Calculated properties

Q: What does rVV10 give for AsP in No. 10?
A: The unit-cell parameter a is 4.298 Å, the cell length b is 3.635 Å, the length of lattice vector c is 5.712 Å, the calculated density is 4.047 g/cm^3, the mean distance to the closest neighbouring atom is 2.352 Å and the conventional unit cell angle β is 103.2 degrees.

Task: estimate the DFT-r2SCAN result for Co2AgCu in No. 139.
Answer: unit-cell parameter a 3.575 Å and length of lattice vector c 8.017 Å